r2SCAN+rVV10 predicts that the (100) surface of Rb2HgAsI6 (Fm-3m) has a surface formation energy of 0.19 J/m2.

r2SCAN+rVV10 gives the (102) melilite-type Na<sub>2</sub>LiBe<sub>2</sub>F<sub>7</sub> surface a surface formation energy of 0.53 J/m2.

DFT-r2SCAN predicts that the (01-15) Sc<sub>3</sub>GeTe<sub>2</sub> surface (R-3m) has a surface formation energy of 0.85 J/m2.

DFT-r2SCAN predicts that the (010) Y<sub>2</sub>MnFeO<sub>6</sub> surface (P2<sub>1</sub>/c) has a surface formation energy of 1.18 J/m2.

DFT-r2SCAN gives the (10-17) dolomite calcium magnesium dicarbonate surface a surface formation energy of 0.73 J/m2.

r2SCAN+rVV10 predicts that the (010) Ta<sub>3</sub>NbB surface (Cmcm) has a surface formation energy of 2.98 J/m2.

DFT-r2SCAN gives the (010) Fe<sub>13</sub>Ge<sub>2</sub> surface (P-1) a surface formation energy of 1.99 J/m2.

DFT-r2SCAN predicts that the (111) surface of ScRuZn2 (Fm-3m) has a surface formation energy of 1.38 J/m2.

DFT-PBEsol predicts that the (02-21) Y<sub>2</sub>Ni<sub>3</sub>Ir surface (R-3m) (non-spin-polarized) has a surface formation energy of 1.82 J/m2.

DFT-PBEsol predicts that the (111) face of cubic antiperovskite TlTi3N has a surface formation energy of 2.01 J/m2.

DFT-r2SCAN gives the (011) Co<sub>4</sub>Ir<sub>5</sub> surface (Immm) a surface formation energy of 2.07 J/m2.

DFT-r2SCAN predicts that the (20-21) surface of HfRuGe (P-62m) has a surface formation energy of 2.01 J/m2.

DFT-r2SCAN predicts that the (101) surface of HoRuSi (Pnma) has a surface formation energy of 1.33 J/m2.

DFT-r2SCAN predicts that the (101) La<sub>2</sub>Pd<sub>4</sub>GaGe<sub>3</sub> surface (P-4m2) has a surface formation energy of 1.26 J/m2.

DFT-r2SCAN gives the (120) orthorhombic perovskite praseodymium indate surface a surface formation energy of 1.40 J/m2.

DFT-r2SCAN gives the (100) Hg<sub>3</sub>BeTe<sub>4</sub> surface (P-43m) a surface formation energy of 0.16 J/m2.